We ran transition-state theory on r2SCAN+rVV10 on the reaction SiHCl3(g) → SiHCl2* + Cl* (dissociative adsorption; the two halves go to the two atoms of one dimer) at whichever two nearby dimer atoms give the lowest path (bare Si and bare Si) on clean Si(001)-2×1, strained by −3.0% in its plane (2.22 nm² cell) (remark: this method missed its lab check on barriers) and found that its log10 of the rate constant of crossing the barrier in s⁻¹ (from the adsorbed state, 800 °C) is 10.9 and its log10 of the rate constant of crossing the barrier in s⁻¹ (from the adsorbed state, 1000 °C) is 11.0.